First-principles data

CH3C(ads) → CH2C(ads) + H(ads) on Si-terminated CoSi2(111)
functional: RPBE//rev-vdW-DF2
remark: not checked against measurements
reaction energy (each species adsorbed separately): 0.11 eV

the reaction NH2NH* → NH2N* + H* on N/Ti-terminated TiN(100)
functional: r²SCAN+rVV10//rev-vdW-DF2
remark: not checked against measurements
reaction energy (each species adsorbed separately): 1.05 eV

TaHI4(ads) → TaI4(ads) + H(ads) on Al-terminated Al3Ta(110)
functional: optB88-vdW//rev-vdW-DF2
remark: this method puts whole depositions too far uphill
reaction energy (each species adsorbed separately): 0.18 eV

loss of one H atom from adsorbed CH3C(O)CHCHC(CC)CC to the Ru(10-11) surface, leaving CH2C(O)CHCHC(CC)CC* and H*
functional: RPBE//rev-vdW-DF2
remark: not checked against measurements
reaction energy (each species adsorbed separately): -0.28 eV

amorphous SiO2 with 4.1 OH/nm², reaction O-H* + Hf(NMe2)4 → O-Hf(NMe2)3* + HNMe2 (Hf(NMe2)4 = tetrakis(dimethylamido)hafnium) at a full inhibitor layer of dichlorodimethylsilane (bound by SiMe2Cl2 + H* → SiC2H6Cl* + HCl; 2.8 per nm²), lateral cell area: 1.45 nm²
functional: ωB97M-V//r²SCAN+rVV10
remark: not checked against measurements; one patch of a glass that a learned potential made; the slab has a lower form
reaction energy (from the separated reactants to the adsorbed products): -1.70 eV
reaction energy (from the separated reactants to the separated products): -1.11 eV

Cu native-oxide surrogate, Cu2O(100) with 5.6 bridging OH per square nanometer, reaction O-H* + Mo(NtBu)2(NMe2)2 → O-Mo(NtBu)(NHtBu)(NMe2)2* (Mo(NtBu)2(NMe2)2 = bis(tert-butylimido)bis(dimethylamido)molybdenum), lateral cell area: 1.43 nm²
functional: r²SCAN+rVV10
remark: not checked against measurements
reaction energy (from the separated reactants to the adsorbed products): -1.68 eV

4H-SiC(0001) with H on all other sites, reaction SiCl3CH3(g) → SiCl2CH3* + Cl* (dissociative adsorption) at two neighbouring top atoms (bare Si and bare Si), 0.98 nm² slab cell
functional: ωB97M-V//r²SCAN+rVV10
remark: not checked against measurements; its electronic state is in doubt
reaction energy (from the separated reactants to the product): -3.14 eV

the reaction CHNCH* → HCN* + CH* on Al/Co-terminated CoAl(110)
functional: rev-vdW-DF2
remark: not checked against measurements
reaction energy (each species adsorbed separately): -1.31 eV

elementary step SiBr3I* → SiBr2I* + Br* on the Si-terminated (210) surface of TiSi (cell with b < c < a)
functional: rev-vdW-DF2
remark: not checked against measurements
reaction energy (each species adsorbed separately): -2.00 eV

the reaction W(OH)* → W* + OH* on Si-terminated tetragonal WSi2(112)
functional: optB88-vdW//rev-vdW-DF2
remark: this method puts whole depositions too far uphill
reaction energy (each species adsorbed separately): 0.57 eV

reaction Mo((CH3)3CN)2(N(CH3)2)2* → Mo((CH3)3CN)2(N(CH3)2)* + N(CH3)2* on Si-terminated tetragonal MoSi2(112)
functional: optB88-vdW//rev-vdW-DF2
remark: this method puts whole depositions too far uphill
reaction energy (each species adsorbed separately): -1.40 eV

cyclo[CH(SiCl)CHCHCHCH]* → Cp(ads) + SiCl* on the Si-terminated (10-12) surface of NbSi2
functional: rev-vdW-DF2
remark: not checked against measurements
reaction energy (each species adsorbed separately): -0.29 eV

amorphous HfO2 with 6.7 OH/nm², reaction MoO2Br2 → MoO2Br* + Br*, lateral cell area: 1.19 nm²
functional: HSE06-D3(BJ)//r²SCAN+rVV10
remark: not checked against measurements; one patch of a glass that a learned potential made; other bonds change too
reaction energy (from the separated reactants to the adsorbed products): -2.03 eV

cleavage of surface-bound SiBr into bromine and silicon adatoms on the Si-terminated (111) face of TiSi2 in the C54 structure
functional: optB88-vdW//rev-vdW-DF2
remark: not checked against measurements; the surface itself rearranges
reaction energy (each species adsorbed separately): -0.11 eV

the reaction C2H4* → 2 CH2* on Ir(111)
functional: r²SCAN+rVV10//rev-vdW-DF2
remark: not checked against measurements
reaction energy (each species adsorbed separately): 0.27 eV

glassy phosphosilicate network of composition Si32P4O74 with 0.125 P atoms per Si, reaction Si-O + NH3 → Si-NH2 + H-O of one molecule with one Si-O bond, one bond chosen as representative, 1.6 Å long, coordination 4 O at the attacked Si and 2 Si at the leaving O, angle at that O 161°
functional: PBE0-D3(BJ) on r²SCAN+rVV10 geometries
remark: the same calculation in r2SCAN+rVV10 missed its lab check on reaction energies; the glass is a bond-switching model; other bonds change too; the attacked bond doesn't fully break
reaction energy (from the free gas and the empty glass, negative if favourable): 0.72 eV